We ran r2SCAN meta-GGA on orthorhombic MgPd₂PtO₆ in #65 and found that its lattice vibrational free energy at 50 K is 73 meV per atom, its lattice vibrational free energy at 100 K is 72 meV per atom, its lattice vibrational free energy at 200 K is 65 meV per atom, its lattice vibrational free energy at 298 K is 51 meV per atom, its lattice vibrational free energy at 600 K is -27 meV per atom and its lattice vibrational free energy at 1000 K is -185 meV per atom.
When electrons in Sr7Zr(BO3)6 in R-3 is calculated with HSE06 + spin-orbit coupling, the Seebeck coefficient S at T = 300 K and doping concentration 1e+18 cm⁻³ is -512 μV K⁻¹, the Seebeck coefficient S at T = 300 K and doping concentration 1e+19 cm⁻³ is -316 μV K⁻¹, the Seebeck coefficient S at T = 300 K and doping concentration 1e+20 cm⁻³ is -140 μV K⁻¹ and the Seebeck coefficient S at T = 300 K and doping concentration 1e+21 cm⁻³ is -29 μV K⁻¹.
When triclinic MnTa₃(PO₄)₆ in #1 is calculated with HSE06 hybrid DFT, the electronic contribution to the dielectric constant is 2.99, the index of refraction is 1.73, the birefringence δ is 0.041, the normal-incidence reflectivity from ε_∞ is 0.071 and the electronic part of the polarisability (α_el) is 45.3 Å³ per formula unit.
When orthorhombic Nd₂SnS₅ in #55 (600 K) is calculated with r2SCAN meta-GGA, the median velocity of phonons carrying heat along the worst-conducting direction is 1.7 km s⁻¹ and the median lifetime of phonons carrying heat along the worst-conducting direction is 3.2 ps.
We ran HSE06 + spin-orbit coupling on electrons in CdIn4Sb4Se in R3m and found that its Seebeck coefficient S at T = 900 K and doping concentration 1e+18 cm⁻³ is -103 μV K⁻¹ and its Seebeck coefficient S at T = 900 K and doping concentration 1e+19 cm⁻³ is -110 μV K⁻¹.
When double perovskite Nd₂MgTiO₆ (300 K) is calculated with r2SCAN meta-GGA, the median mean free path of heat-carrying phonons is 80 nm, the median v_g of heat-carrying phonons is 3.4 km s⁻¹ and the thermal-conductivity-weighted median phonon lifetime is 20 ps.
We ran r2SCAN meta-GGA on orthorhombic YRhB₄ in #55 and found that its one-dimensional rms displacement of Y atoms at 298 K is 0.055 angstrom, its one-dimensional rms displacement of Rh atoms at 298 K is 0.053 angstrom and its one-dimensional rms displacement of B atoms at 298 K is 0.064 angstrom.
When orthorhombic BaCuF₄ in #36 is calculated with r²SCAN and HSE06, the maximum longitudinal piezoelectric stress coefficient is 0.59 C m⁻², the maximum longitudinal piezoelectric strain constant is 8.3 pC/N, the largest piezoelectric shear constant d is 22.8 pC/N, the hydrostatic d coefficient magnitude is 2.9 pC/N, the maximum g_33 over all directions is 84.0 mV m/N and the highest electromechanical coupling constant K² (thickness mode) is 3.4 %.